Q: What does rev-vdW-DF2 give for the reaction Mo((CH3)3CN)2Cl2* + BH2* → Mo((CH3)3CN)2Cl* + BH2Cl* on Mo(110)?
A: The Mo-Cl distance in the transition state (breaking bond) is 3.20 Å, the Cl-B distance in the transition state (forming bond) is 2.17 Å, the magnitude of the transition state's imaginary frequency (rigid slab) is 203 cm-1, the net Bader charge on the adsorbate in the transition state is -2.39 e and the zero-point correction to the forward barrier is -0.01 eV.